{"formula": "Cd2MgBeTe3Se", "sg": "Cm, monoclinic", "xc": "GGA-PBEsol", "ΔHf [eV per atom]": -0.52}
{"formula": "TaWN2", "sg": "Cmc21", "xc": "AM05", "ΔHf [eV per atom]": -0.97}
{"formula": "rubidium yttrium indium iodide RbYIn2I6", "sg": "R3, rhombohedral", "xc": "PET-MAD-S 1.6 (machine-learned potential)", "ΔHf [eV per atom]": -1.34}
{"formula": "platinum indium fluoride PtInF6", "sg": "C2/m, monoclinic", "xc": "optB88-vdW", "ΔHf [eV per atom]": -1.87}
{"formula": "Sc-Zn-In compound Sc3Zn2In", "sg": "P4/mmm, tetragonal", "xc": "vdW-DF2", "remark": "doubtful: it includes the strain energy of another functional's geometry", "ΔHf [eV per atom]": -0.34}
{"formula": "calcium mercury oxide Ca2HgO3", "sg": "R-3m, rhombohedral", "xc": "GGA-PBEsol", "ΔHf [eV per atom]": -2.23}
{"formula": "BiY4P2Se", "sg": "P2/m, monoclinic", "xc": "BEEF-vdW", "ΔHf [eV per atom]": -1.49}
{"formula": "YZr3N4", "sg": "Cmmm", "xc": "WC", "remark": "doubtful: it includes the strain energy of another functional's geometry", "ΔHf [eV per atom]": -1.93}
{"formula": "beryllium osmium silicide BeOsSi", "sg": "I4mm, tetragonal", "xc": "r²SCAN", "ΔHf [eV per atom]": -0.52}
{"formula": "CaAg2SiSe3S", "sg": "P1", "xc": "HSE06", "ΔHf [eV per atom]": -0.83}
{"formula": "ruthenium germanide Ru5Ge", "sg": "P-3m1, trigonal", "xc": "HSE06", "ΔHf [eV per atom]": 0.23}
{"formula": "strontium cadmium tin silicide SrCd2SnSi", "sg": "I4mm, tetragonal", "xc": "HSE06", "ΔHf [eV per atom]": -0.26}